First-principles data

[r²SCAN+rVV10] a shorted capacitor of polar (Pca21) Hf0.5Zr0.5O2 (111) between Ru(0001) electrodes, 6 cation planes thick, ordered alloy, hcp Ru strained to fit the film, abrupt single-domain model, polarization counted from cubic fluorite, with Ta in place of the metal of the electrode's first plane at its top interface, polarized away from the top interface, at the interface that the polarization points toward (remark: not checked against measurements; an electrode reconstructed): areal density of contacts from the film's O to the electrode's Ru = 6.6 per nm², shortest length of contacts from the film's O to the electrode's Ru = 2.04 Å, mean length of contacts from the film's O to the electrode's Ru = 2.09 Å, areal density of contacts from the film's Zr to the electrode's Ru = 17.7 per nm², shortest length of contacts from the film's Zr to the electrode's Ru = 2.93 Å, mean length of contacts from the film's Zr to the electrode's Ru = 3.38 Å
[HSE] tetragonal rutile SnO2, C_O, overall spin moment 1 μB when the defect charge is +5, 0 μB when it is +4, metastable arrangement when it is +5 (remark: it has rearranged away from the named sites; one charge is never the lowest (negative U); the same atoms are lower as another defect; an unsure charge correction): mass-weighted displacement ΔQ between the charge states (+5/+4) = 4.64 amu^½ Å, largest displacement of an atom between the charge states (+5/+4) = 0.35 Å
[r²SCAN+rVV10] clean (010) face of orthorhombic NiSi (Pnma, shortest axis b), C atom (bonded to H, 2 C and Ru, and to Ni of the surface) of intact adsorbed RuCp2, surface coverage 0.89 nm⁻² (remark: the thin slab distorts; the surface is metastable, as it has a lower form; partly dissociated, with a bond stretched by over 18%): bond length C-H = 1.14 Å, shortest bond length C-C = 1.40 Å, longest bond length C-C = 1.50 Å, bond length C-Ru = 2.32 Å, bond length C-Ni (to the surface) = 2.31 Å, height above the adsorbate-free surface's top heavy atom = 1.8 Å
[harmonic transition-state theory on optB88-vdW//rev-vdW-DF2] reaction AlH2(Cp)* → AlH2* + (Cp)* on Al-terminated D023-ZrAl3(110) (remark: the same calculation in rev-vdW-DF2 missed its lab check on barriers): log10 of the forward rate constant in s⁻¹ (200 °C) = 6.9, log10 of the forward rate constant in s⁻¹ (300 °C) = 7.9, log10 of the forward rate constant in s⁻¹ (400 °C) = 8.7, log10 of the backward rate constant in s⁻¹ (300 °C, per site at unit coverages) = 10.5, log10 of the reaction probability per collision from the gas (300 °C) = 0.0
[RPBE//rev-vdW-DF2] reaction cyclo[CCHCHCHCHCHCHCH]* → CHCHCHCHCHCCHCH* on Al/Cu-terminated η2-CuAl(001) (axes b < c < a): activation barrier from the adsorbed reactant = 1.29 eV
[r²SCAN] amorphous In-Ga-Zn oxide (In:Ga:Zn = 10:1:1), O atom (bonded to 3 In and 1 Zn; 3.27 Å from the defect) at an O vacancy holding two H (charge +2; as one H on metal and a hydroxyl; the missing O was bonded to 2 Ga and 1 Zn; nearest metals Ga at 1.8 Å, Zn at 1.9 Å, Ga at 2.8 Å, Ga at 3.2 Å and In at 3.5 Å) (remark: not checked against measurements; a learned potential made the glass; without the cell's charged background, about 0.2 eV higher per unit of positive charge; with the core hole its sign may differ): initial-state O 1s binding-energy shift (relative to its element's mean in the defect-free film) = 0.42 eV, initial-state O 1s binding-energy shift (relative to the same atom without the defect) = 0.03 eV
[HSE] wurtzite GaN, nearest-neighbor Be_Ga–Be_Ga pair, charge -1, spin 1/2, about Cs symmetry, nucleus: N with 1 Be at 1.77 Å and 2 Ga at 1.94 Å, with the most spin: principal ¹⁴N hyperfine value (smallest in size) = -9.84 MHz, principal ¹⁴N hyperfine value (middle in size) = -10.3 MHz, principal ¹⁴N hyperfine value (largest in size) = 102 MHz, core-polarization part of the isotropic ¹⁴N hyperfine coupling = -38.0 MHz
[HISS] interstitial H near the interface of amorphous Al2O3 on amorphous SiO2, 2.6 Å into the amorphous Al2O3 from interface 1, bonded to 1 O at charge +1, bonded to 2 Al at charge -1 (remark: one site in one model; includes a wider rearrangement of the stack; the H stays a proton, with its electrons on the stack's own atoms; its depth differs with its charge; the same calculation in HSE06 missed its lab check): effective correlation energy U (charge 0) = -2.56 eV
[r²SCAN] interstitially incorporated Sn in amorphous ZrO2, charge 0 e, most stable site in each amorphous cell, cell-averaged (remark: this method missed its lab check; a learned potential made the glass): distance from Sn to its nearest atom = 2.22 Å
[DD-r²SCAN] diamond-cubic Ge, nearest-neighbor N_Ge–B_Ge pair, net magnetization 0 μB (q = 0), 1 μB (q = -1) (remark: the pair isn't bound at some charges): mass-weighted displacement ΔQ between the charge states (0/-1) = 1.16 amu^½ Å, largest displacement of an atom between the charge states (0/-1) = 0.10 Å
[r²SCAN] a-In–Ga–Zn–O with cation ratio In:Ga:Zn = 4:1:1, In atom (bonded to 6 O; 3.07 Å from the defect) at an O vacancy holding one H (charge -1; as H on metal; the missing O was bonded to 3 In; nearest metals In at 1.4 Å, In at 2.2 Å, In at 2.6 Å, In at 3.6 Å and Ga at 3.8 Å) (remark: such values missed their lab check, which had only other elements; a learned potential made the glass; metals trap two of the electrons, and in HSE06 such forms are almost never as stable as charge +1; includes a lasting rearrangement of the glass): quadrupole coupling C_Q of ¹¹⁵In = 234 MHz, field-gradient asymmetry η = 0.34
[PBEsol on r²SCAN geometries] TiB2 in P6/mmm, dissolved V, rich limits set by the pure elements or spontaneous vacancies, ignoring other compounds (remark: not checked against measurements; may not be converged with the cell's size; this route is in doubt): equilibrium activation energy of diffusion as an interstitial, from its most stable site (Ti-rich) = 9.59 eV, equilibrium activation energy of diffusion as an interstitial, from its most stable site (B-rich) = 12.98 eV
[r²SCAN] Mo2C in Pbcn, N_i, another low-energy site, N with 6 Mo and 2 C neighbors, 2.07 Å from the nearest ideal Mo lattice position: vibrational energy ħω of N in the fixed host (lowest of three modes) = 54 meV, vibrational energy ħω of N in the fixed host (middle of three modes) = 60 meV, vibrational energy ħω of N in the fixed host (highest of three modes) = 70 meV
[r²SCAN-D4//ωB97X-D3(BJ)] gaseous Co(SiCl3)Cl (remark: a ground state's spin is unsure): energy of the doublet relative to the quartet = -15.4 kJ/mol
[r²SCAN with semicore states] a-InZnO (In:Zn = 5:1), O atom (bonded to 3 In at 2.12 to 2.22 Å), non-defective cell, melt-quench realization 6 (remark: such values missed their lab check; a learned potential made the glass): quadrupole coupling C_Q of ¹⁷O = -1.92 MHz
[r²SCAN+rVV10] 2×1-reconstructed (100) face of silicon with each row consisting of identically oriented NH2–Si–Si–H dimers, band of the antisymmetric Hf-N stretch of N bonded to two C and Hf (mixed with the rock of CH3 bonded to C; rock of CH3 bonded to N; one mode per cell) at the reacting site after the step N-H* + Hf(NEtMe)4 → N-Hf(NEtMe)3* + HNEtMe, 1.2 nm² surface cell (remark: the product may have lower forms): harmonic wavenumber = 568 cm-1, harmonic wavenumber with D in place of H = 490 cm-1
[HSE06-D3(BJ)//r²SCAN+rVV10 with a ωB97M-V cluster correction] low-cristobalite SiO2(101) carrying 4.9 single (Q³) SiOH groups per 100 Å², reaction O-SiMe2(OMe)* + H2O → O-SiMe2(OH)* + MeOH (co-reactant's ligand exchange; following O-H* + SiMe2(OMe)2 → O-SiMe2(OMe)* + MeOH; the grafted Si is bonded to one O of the surface), cell area 1.63 nm² (remark: r2SCAN+rVV10 missed its lab check on barriers; a higher saddle may lie on the way): activation barrier (from the adsorbed state) = 1.48 eV, transition-state energy (relative to the separated reactants) = 0.70 eV, reverse barrier (from the adsorbed products) = 1.50 eV
[HSE] m-HfO2, nearest-neighbor F_i–Ti_Hf pair, charge -2, spin 1/2, about C1 symmetry, nucleus: Ti with 7 O at 1.97 to 2.39 Å, part of the defect and with the most spin (remark: not checked against measurements): quadrupole coupling eQVzz/h of ⁴⁷Ti = 41.4 MHz, field-gradient asymmetry η = 0.02
[r²SCAN] 2H-WSe2, P_Se, 2H polytype, at the measured lattice, charge -1, C3v symmetry, local vibrational mode: the 2nd highest of 2, 2-fold degenerate: share of the mode's kinetic energy (on the defect's P) = 0.88, share of the mode's kinetic energy (on a W 2.43 Å from the defect's P, the highest in share of 3 such) = 0.04, share of the mode's kinetic energy (on a W 2.43 Å from the defect's P, the 2nd highest in share of 3 such) = 0.03, share of the mode's kinetic energy (on a W 2.43 Å from the defect's P, the 3rd highest in share of 3 such) = 0.03
[r²SCAN] beta-Ga2O3 in C2/m, nearest-neighbor Zr_Ga–Zn_Ga pair, global-minimum configuration found for each charge state (remark: its two charges lie on unlike sites or axes; not checked against measurements): transition level above valence band (+1/0) = 0.00 eV, pressure coefficient of the transition level's height above the valence band (+1/0) = 5 meV/GPa, pressure coefficient of the transition level's depth below the conduction band (+1/0) = 40 meV/GPa
[r²SCAN] interfacial Bi in the Mo(110)/Al2O3(0001) coincidence interface (alpha polymorph of Al2O3, Al-terminated), most compressed Mo site substituted (one solute per 0.77 nm²), 11:4 commensurate cells, misorientation 7.1°, Al2O3 strains 2.4% and -3.9% (remark: not checked against measurements; an idealized interface, with no sites tried inside the Al2O3; the cell's two interfaces act on each other across the thin layer): segregation energy from a substitutional site in bulk Mo (negative if bound) = 1.06 eV
[DD-PBE0 on HSE06 geometries] monoclinic ZrO2, nearest-neighbor Si_Zr–Nb_Zr pair, -1 charge state, S = 1, near-C1 symmetry: net spin on all the Nb atoms = 1.48 electrons, net spin on all the O atoms = 0.39 electrons, net spin on all the Si atoms = 0.01 electrons, net spin on all the Zr atoms = 0.12 electrons
[LAK on r²SCAN geometries] a-GaZnO (Ga:Zn = 5:1), O atom (bonded to 3 Ga; 3.44 Å from the defect) at an O vacancy (charge 0; the missing O was bonded to 3 Ga; nearest metals Ga at 1.4 Å, Ga at 1.6 Å, Ga at 2.6 Å, Ga at 3.3 Å and Ga at 3.3 Å) (remark: such values missed their lab check; a learned potential made the glass; includes a lasting rearrangement of the glass): quadrupole coupling C_Q of ¹⁷O = 3.92 MHz
[GGA-PBEsol] single Ga adatom supported on a MoTe2 monolayer sheet (remark: the same calculation in r2SCAN+rVV10 missed its lab check on barriers): hopping diffusion barrier in the easiest direction = 0.211 eV